| compound | symmetry | theory | result |
|---|---|---|---|
| Li2SrHfO4 | I-42m | r2SCAN | density ρ 5.65 g/cm^3; signed distance to the hull of all other phases (positive above) 89 meV per atom; cohesive energy of the solid 5.77 eV atom⁻¹ |
| cubic BeF8In6 | F-43m, cubic | r2SCAN+rVV10 | volume per atom 20 Å³/atom |